{"formula": "trigonal Bi2Ge2Te5", "xc": "the RPA on parting layers (on PBEsol's orbitals, with rev-vdW-DF2's spacing and relaxation)", "RPA interlayer binding energy [meV Å⁻²]": 14.9}
{"formula": "SnHPO3", "sg": "No. 9", "xc": "the RPA on parting layers (on PBEsol's orbitals, with r2SCAN+rVV10's spacing and relaxation)", "RPA interlayer binding energy [meV Å⁻²]": 15.6}
{"formula": "beta-ZrNI", "xc": "the RPA on parting layers (on PBEsol's orbitals, with r2SCAN+rVV10's spacing and relaxation)", "RPA interlayer binding energy [meV Å⁻²]": 14.1}
{"formula": "Mg2Ga2S5", "sg": "No. 164", "xc": "the RPA on parting layers (on PBEsol's orbitals, with r2SCAN+rVV10's spacing and relaxation)", "RPA interlayer binding energy [meV Å⁻²]": 13.0}
{"formula": "Sr(PF6)2", "sg": "No. 115", "xc": "the RPA on parting layers (on PBEsol's orbitals, with r2SCAN+rVV10's spacing and relaxation)", "RPA interlayer binding energy [meV Å⁻²]": 5.1}
{"formula": "alpha-GeSe", "sg": "Pnma", "xc": "the RPA on parting layers (on PBEsol's orbitals, with r2SCAN+D4's spacing and relaxation)", "RPA interlayer binding energy [meV Å⁻²]": 28.5}
{"formula": "ErSeI", "sg": "No. 59", "xc": "the RPA on parting layers (on PBEsol's orbitals, with r2SCAN+D4's spacing and relaxation)", "RPA interlayer binding energy [meV Å⁻²]": 9.5}
{"formula": "LiBiBr4", "sg": "No. 12", "xc": "the RPA on parting layers (on PBEsol's orbitals, with r2SCAN+D4's spacing and relaxation)", "RPA interlayer binding energy [meV Å⁻²]": 9.4}
{"formula": "BaPb2H2(CO3)2", "sg": "R-3m", "xc": "the RPA on parting layers (on PBEsol's orbitals, with r2SCAN+rVV10's spacing and relaxation)", "RPA interlayer binding energy [meV Å⁻²]": 18.7}
{"formula": "ZnHfCl6", "sg": "No. 163", "xc": "the RPA on parting layers (on PBEsol's orbitals, with r2SCAN+rVV10's spacing and relaxation)", "RPA interlayer binding energy [meV Å⁻²]": 10.0}
{"formula": "MoSeS", "sg": "No. 164", "xc": "the RPA on parting layers (on PBEsol's orbitals, with r2SCAN+D4's spacing and relaxation)", "RPA interlayer binding energy [meV Å⁻²]": 21.0}
{"formula": "Li2TeCl6", "sg": "No. 162", "xc": "the RPA on parting layers (on PBEsol's orbitals, with r2SCAN+rVV10's spacing and relaxation)", "RPA interlayer binding energy [meV Å⁻²]": 9.8}
{"formula": "InS2", "sg": "No. 12", "xc": "the RPA on parting layers (on PBEsol's orbitals, with r2SCAN+rVV10's spacing and relaxation)", "RPA interlayer binding energy [meV Å⁻²]": 15.2}
{"formula": "YSeI", "sg": "Pmmn", "xc": "the RPA on parting layers (on PBEsol's orbitals, with r2SCAN+rVV10's spacing and relaxation)", "RPA interlayer binding energy [meV Å⁻²]": 9.5}
{"formula": "PbCN2", "sg": "Pnma", "xc": "the RPA on parting layers (on PBEsol's orbitals, with r2SCAN+rVV10's spacing and relaxation)", "RPA interlayer binding energy [meV Å⁻²]": 23.5}